the gas-phase protolysis MoH2Cp2 + H2O2 → MoH(OOH)Cp2 + H2 by ωB97X-D3(BJ) => length of the newly formed Mo–O bond in the first product 2.01 Å, Mo–O Mayer bond order in the first product (new bond) 0.83, charge on Mo in the first product from Hirshfeld population analysis 0.47 e, second-product H–H separation for the newly formed bond 0.76 Å, Mayer bond order of the new H-H bond in the second product 1.00
fourth transition state in the aqueous cleavage of the Mo-O bond of MoO₂(OH)-OMoO₂OH (a cluster model of MoO₃) by HF₂⁻, 2 further explicit waters, etchant at 1 mol/L, a path on which the metal first binds the new group; at this point: Mo-O breaks by B3LYP-D4/C-PCM => Mo–O(leaving group) distance 3.361 Å, unsigned wavenumber of the imaginary mode 55 1/cm
reactant complex of the gas-phase protolysis MoO2(acac)2 + CH3OH → MoO2(CH3O)(acac) + Hacac, singlet; Hacac: acetylacetone (enol), acac: acetylacetonate by ωB97X-D3(BJ) => Mo–O distance (bond broken in the reaction) 2.00 Å, MBO of the Mo–O bond that breaks in the reaction 0.87, H–O distance (bond broken in the reaction) 0.97 Å, MBO of the H–O bond that breaks in the reaction 0.95, r(Mo–O) for the bond made in the reaction 4.20 Å, Mo-O Mayer bond order (bond formed by the reaction) 0.00